Simulation summary

compound  system  functional  remark  relative energy (on-surface carbon taken as zero) [eV]
interstitial C atom in the subsurface layers of the Co/Si-terminated CoSi(100) slab  1.3 C nm⁻², minimum-energy subsurface site no deeper than 2.15 Å  RPBE on rescaled rev-vdW-DF2 geometries  the same calculation in rev-vdW-DF2 missed its lab check on pure metals  0.72